Calculated properties

At the rev-vdW-DF2 level, MoOCl4 adsorbed on Si-terminated tetragonal MoSi2(112) precovered with 6.5 Cl per nm² (1.24 nm² cell) (remark: the surface itself rearranges; the layer rearranges into a higher form than its reference, and a lower one may exist; an adsorbed state may be short-lived; may include a further rebuilding of the surface) shows a d_min(Cl–Si), adsorbate Cl to surface Si of 2.19 angstrom, a longest Mo–Cl bond in the adsorbed species of 2.72 angstrom and a molybdenum–oxygen bond length in the adsorbate of 1.69 angstrom.
According to B2GP-PLYP-D3(BJ)//ωB97X-D3(BJ), the gas-phase dissociative electron attachment e⁻ + ScH(NEtMe)2 → ScH(NEtMe) + NEtMe⁻ (remark: not checked against measurements) has a thermochemical onset at 0 K of 3.35 eV.
At the G0W0@ωB97X-D3(BJ)//ωB97X-D3(BJ) level, gaseous SiMe3(O2CH) (name: (formato)trimethylsilane) shows an ionization energy of occupied level 13, counted from the highest, degenerate levels grouped of 17.8 eV.
According to binary-encounter-Bethe (BEB) theory on G0W0 levels//ωB97X-D3(BJ), gaseous RuCl(OH) (name: chloro(hydroxo)ruthenium) (remark: not checked against measurements) has a total electron-impact ionization cross section at 70 eV of 11.3 Å², a total electron-impact ionization cross section at 100 eV of 11.1 Å², a total electron-impact ionization cross section at 200 eV of 9.03 Å², a total electron-impact ionization cross section at 500 eV of 5.42 Å² and a total electron-impact ionization cross section at 1000 eV of 3.31 Å².
At the rev-vdW-DF2 level, CH on Si-terminated tetragonal WSi2(112) with 4.8 preadsorbed F atoms per nm² (slab area 1.24 × 10⁻¹⁴ cm² per cell) shows a d_min(C–Si), adsorbate C to surface Si of 1.81 angstrom, a d_min(C–W), adsorbate C to surface W of 2.31 angstrom and a carbon–hydrogen bond length in the adsorbate of 1.10 angstrom.
At the DFT (r2SCAN) level, an O atom (bonded to 4 Zn; 2.62 Å from the defect) at interstitial H (charge -1; as H on metal; nearest metals Zn at 1.6 Å, Zn at 1.7 Å, Zn at 2.0 Å, Zn at 2.6 Å and Zn at 3.4 Å) in amorphous indium zinc oxide with an atomic In:Zn ratio of 1:3 (remark: not checked against measurements; a learned potential made the glass; usually not the lowest form at this charge; without the cell's charged background, about 0.2 eV higher per unit of positive charge; with the core hole its sign may differ) shows an initial-state O 1s core-level binding energy shift relative to the O average in the defect-free film of -0.19 eV and an initial-state O 1s core-level binding energy shift relative to the same atom in the defect-free structure of -0.07 eV.
At the DD-RSH-CAM level, barium on the yttrium site in rhombohedral YOF in R-3m shows a shortest Ba–O bond length, q = -1 of 2.53 angstrom and a Ba off-site displacement, q = -1 of 0.13 angstrom.
At the hybrid DFT (HSE06) level, C on N's site next to Li on Al's site in wurtzite AlN in P63mc (charge -2, spin 1/2, about C3v symmetry, nucleus: N with 4 Al at 1.87 to 1.94 Å, 2.95 Å from the atom with the most spin, mean of 3 alike) shows a N_p↑ − N_p↓ in the atom's PAW sphere of 0.023 electrons.
According to DFT (r2SCAN), Al-doped GaN (P63mc, 1.39% of Ga sites substituted, 6.1×10²⁰ cm⁻³) (regular array of uncharged dopant atoms, r2SCAN-optimized cell of the undoped host, site point group 3m) (remark: not checked against measurements) has an average Al nearest-neighbor distance of 1.893 angstrom, a smallest first-neighbour distance around aluminum of 1.891 angstrom, a longest bond length around Al of 1.898 angstrom, an Al displacement from the substitutional site of 0.00 angstrom and a mean NN distance d_NN of the replaced atom (undoped host) of 1.948 angstrom.
According to hybrid DFT (HSE06), O interstitial near the amorphous SiO2/amorphous InGaZnO4 interface (a-InGaZnO4, 4.7 Å from interface 1, neighbours 1 Ga + 1 In + 1 O at q = +2, 2 Ga + 2 In at q = -2) (remark: one site in one model; the defect moves or rebonds away from this site; its depth differs with its charge; this method missed its lab check) has a defect level (+2/0) above E_V of a-InGaZnO4 of 1.02 eV, a trap level (+2/0) below E_C of a-InGaZnO4 of 1.61 eV, a defect level (+2/0) above E_V of a-SiO2 of 1.37 eV and a trap level (+2/0) below E_C of a-SiO2 of 6.10 eV.
According to r2SCAN+rVV10, the reaction MoOCl4 → MoOCl3* + Cl* (dissociative adsorption) on adsorbate-free Rh(111) (slab model with a 0.99 nm² lateral cell) (remark: r2SCAN+rVV10's magnetism here may be an artefact) has a ZPE contribution to the adsorption energy of the precursor state before reaction of 0.00 eV and a zero-point correction to ΔE_rxn, from the separated reactants to the product of 0.00 eV.
At the harmonic transition-state theory on r2SCAN+rVV10//rev-vdW-DF2 level, the reaction HCOOH* → CHOH* + O* on Ir(111) precovered with 1.2 (EtCp) per nm² (1.61 nm² cell) (remark: the same calculation in rev-vdW-DF2 missed its lab check on clean surfaces' barriers; any barrier to entering the layer is left out) shows a base-10 logarithm of the reaction probability per incident gas molecule at 300 °C, if not blocked by the layer of -3.9.